First-principles data

corundum (alumina), Hf at the Al position complexed with Zn at the Al position, lowest formation energy configuration for each q
functional: DD-r2SCAN
remark: the supercell may bias an open shell's anisotropy; not checked against measurements
slope of the formation energy with tensile biaxial strain in the (001) plane (charge -1, Fermi level at the valence band top): -585 meV/%
slope of the formation energy with tensile strain under uniaxial stress along [100] (charge -1, Fermi level at the valence band top, minimum over orientations): -235 meV/%
slope of the formation energy with tensile strain under uniaxial stress along [100] (charge -1, Fermi level at the valence band top, maximum over orientations): -182 meV/%

monoclinic hafnium oxide (P21/c, #14), In at the Hf position complexed with Nb at the Hf position, lowest formation energy configuration for each q
functional: HSEsol
remark: the supercell may bias an open shell's anisotropy; not checked against measurements
slope of the formation energy with tensile biaxial strain in the (001) plane (charge +1, Fermi level at the valence band top): 43 meV/%
slope of the formation energy with tensile strain under uniaxial stress along [100] (charge +1, Fermi level at the valence band top): 30 meV/%